Q: What does DFT-PBEsol give for LiGaO2 (lithium gallium oxide) (No. 160) (remark: doubtful)?
A: The static dielectric constant κ is 10.5.
As measured, LiGaO2 (Pna21) has a static permittivity of 8.5 (for longitudinal-wave transducer element).

Q: What does DFT-PBEsol give for TaTl2KSe4 (No. 121)?
A: The static dielectric constant κ is 16.0.

Task: estimate the DFT-PBEsol result for HfZn2GeO6 (No. 146).
Answer: static dielectric constant κ 17.9

Q: What does DFT-PBEsol give for ScAl2In3N6 (P31m) (remark: doubtful)?
A: The static dielectric constant κ is 11.6.

Task: estimate the DFT-PBEsol result for Cu3KRb2AsP (No. 160).
Answer: static dielectric constant κ 13.3

Task: estimate the DFT-PBEsol result for HgZnCdMgS4 (No. 82) (remark: doubtful).
Answer: static dielectric constant κ 10.6

Q: What does DFT-PBEsol give for Ga4BaO7 (No. 176)?
A: The static dielectric constant κ is 12.0.

Task: estimate the DFT-PBEsol result for Zn2Si2PSbAs2 (C2) (remark: doubtful).
Answer: static dielectric constant κ 15.5

Task: estimate the DFT-PBEsol result for AlMgNO (No. 29).
Answer: static dielectric constant κ 7.5

Task: estimate the DFT-PBEsol result for SnHfSr2O6 (No. 87).
Answer: static dielectric constant κ 23.8

Q: What does DFT-PBEsol give for AlSc2LaO6 (No. 146)?
A: The static dielectric constant κ is 22.8.

Task: estimate the DFT-PBEsol result for ScNa2SbSe4 (No. 10) (remark: doubtful).
Answer: static dielectric constant κ 25.8

Task: estimate the DFT-PBEsol result for TeSeO4 (No. 20).
Answer: static dielectric constant κ 48.3

Task: estimate the DFT-PBEsol result for NaLiB12C2 (Pm).
Answer: static dielectric constant κ 8.3

Q: What does DFT-PBEsol give for TaVP2O10 (P4mm)?
A: The static dielectric constant κ is 14.0.

Task: estimate the r2SCAN+D4 result for Bi2Ba4KRbO10 (No. 12).
Answer: static dielectric constant κ 22.2

Q: What does DFT (r2SCAN) give for AcOBr (actinium oxybromide) (No. 129)?
A: The static dielectric constant κ is 13.1.

Q: What does DFT-PBEsol give for rock-salt SrS (Fm-3m)?
A: The static dielectric constant κ is 11.5.
Measurements on it find a static permittivity of 9.4.